We ran MVS on the (110) surface plane of MgRuNiAl (F4̄3m) (12.6 Å thin film) and found that its work function Φ is 4.4 eV. We ran r²SCAN on the (100) surface plane of TaVMo (P4/nmm) (4.7 Å thin film) and found that its work function Φ is 3.7 eV. When the (100) surface of Ti4Fe (I4/m) (10.6 Å film) is calculated with GGA-PBEsol, the work function Φ is 3.8 eV. When the (11-20) surface of LaAlSi2 (P-3m1) (10.4 Å film) is calculated with rev-vdW-DF2, the work function Φ is 3.7 eV. When the (0001) surface plane of gold (R3̄m) (14.3 Å thin film) is calculated with HSE (remark: doubtful), the work function Φ is 5.1 eV. Experimentally, Au (Fm-3m) has a work function of 4.9 eV (value at 0 K). We ran r²SCAN on the (10-10) surface of Sc2SbSe (R-3m) (10.2 Å film) and found that its work function Φ is 3.7 eV. When a (001) film of MoSi2 (about 8 Å thick) is calculated with GGA-PBEsol, the work function Φ is 4.5 eV. When the (100) surface plane of Ta₄Ga₂N (Pbam) (10.8 Å thin film) is calculated with HSE, the work function Φ is 4.4 eV. We ran r²SCAN on the (110) surface plane of ZrRuFeSn (F4̄3m) (6.7 Å thin film) and found that its work function Φ is 4.2 eV. We ran GGA-PBEsol on a slab model of the (010) surface of MnIr₅ (~11 Å thick, outermost Ir replaced by Rh) and found that its work function Φ is 5.0 eV. When the (110) surface of Pt3Au (Pmmm) (9.1 Å film) is calculated with r²SCAN+SOC, the work function Φ is 5.6 eV. We ran rMS-RPBEl on the (11-20) surface of BaSrPtZn (R3m) (8.9 Å film) and found that its work function Φ is 2.4 eV.